DFT results

formula & system & method & remark & participation of the named motion in the band [%] \\
\hline
α-cristobalite SiO2(101) with 4.9 single silanols per nm² & band of the bend of OH bonded to Si (mixed with the motion of the slab's own bonds; the lower in wavenumber of 2 such; one mode per cell) at the reacting site after the step O-H* + SiH2I2 → O-SiH2I* + HI, 1.6 nm² cell & r²SCAN+rVV10 & the product may have lower forms; less sure, as it couples to atoms that were held & 52 \\
H/Si(100)-(2×1) at 1 ML coverage (one H on each dimerized Si) & band of the rock of CH3 bonded to C (mixed with the C-C stretch of CH3 bonded to C; rock of CH3 bonded to N; the 2nd highest in wavenumber of 4 such; 4 modes per cell) at the reacting site after the step Si-H* + Hf(NEtMe)4 → Si-Hf(NEtMe)3* + HNEtMe, 1.2 nm² supercell & r²SCAN+rVV10 & the product may have lower forms & 37 \\